Simulation summary

According to r2SCAN, BAl2P2As(100) surface (space group Imm2) (film 3.7 angstroms in thickness) has a VBM depth below vacuum of 5.98 eV.
According to HSE06, a Zn_In center in a sheet of InGaSe2 (1 out of 9) (remark: doubtful) has a VBM depth below vacuum of 6.17 eV.
At the HSE06@PBE level, Si3GeSn2(010) surface (space group Imm2) (8.3 Å thick hydrogen-passivated film) shows a VBM depth below vacuum of 4.73 eV.
At the WC level, a 2D sheet of Bi3SbSe4Te2 shows a VBM depth below vacuum of 5.89 eV.
At the r2SCAN level, a sheet of Ga4Se3S (remark: doubtful) shows a VBM depth below vacuum of 6.17 eV.
At the PBEsol level, InGaAs2(11-20) surface (space group P3m1) (film 4.1 angstroms in thickness) shows a VBM depth below vacuum of 5.43 eV.
According to HSE03, a 2D sheet of moly disulfide has a VBM depth below vacuum of 6.25 eV.
According to PBE, YAl3N4(100) surface (space group C2/m) (film 4.9 angstroms in thickness) has a VBM depth below vacuum of 3.48 eV.